Calculated properties

Q: What does HSE06 on r²SCAN geometries give for an In atom (neighbours O at 2.12, 2.18, 2.20, 2.21 and 2.32 Å; nearest metal Ga at 3.02 Å; 3.52 Å from the defect) at an O vacancy holding one H (charge 0; as H on metal; the missing O was bonded to 2 In and 2 Zn; nearest metals Zn at 1.9 Å, In at 2.0 Å, In at 2.5 Å, Zn at 2.8 Å and In at 3.5 Å) in amorphous InGaZnO4 (cooled at 270 K/ps) (remark: not checked against measurements; a learned potential made the glass; this method's Ga and In couplings were 30 to 70% too small in two measured radicals; the isotropic part lacks core polarization; this form is never the stable one in HSE06)?
A: The isotropic hyperfine constant A_iso of ¹¹⁵In is 299 MHz, the ¹¹⁵In hyperfine interaction along the principal axis of weakest coupling is 254 MHz, the principal ¹¹⁵In hyperfine coupling constant of intermediate magnitude is 258 MHz and the ¹¹⁵In HFCC (largest-magnitude principal component) is 384 MHz.

Task: estimate the vdW-DF2 result for AlEt3 adsorbed on bare Mo(110) (coverage 0.89 per nm², intact) (remark: at best metastable, as a reacted form is lower in r2SCAN+rVV10).
Answer: shortest interfacial Al-Mo bond, adsorbate Al to substrate Mo 2.84 Å

Task: estimate the HSE06 on r²SCAN+rVV10 geometries result for Pca2₁ HfO2 with 3.12% Ba on cation sites, compensated by vacancies on 1.56% of O sites (stress-free, one quasi-random Hf31BaO63 cell, uniform polarization reversal through the tetragonal structure) (remark: not checked against measurements).
Answer: energy barrier for polarization reversal 75.1 meV per formula unit

Task: estimate the GGA-PBEsol result for SrTiO3 perovskite ((111) film at +2% biaxial strain, space group Cc, pseudocubic axes a ≤ b ≤ c, single domain at 0 K and fixed strain) (remark: the same calculation in r2SCAN+rVV10 missed its lab check; functionals give different space groups; seems to include a switch that may be irreversible; the cell is polar, so this may be a frozen ferroelectric's response; omits the quantum motion that keeps real SrTiO3 non-polar).
Answer: out-of-plane dielectric constant between fields of ±1 MV/cm 298, out-of-plane ΔP at 1 MV/cm (stiffer polarity) 24.40 μC/cm² and stored energy density at an out-of-plane field of 1 MV/cm in the stiffer direction 4.72 J/cm³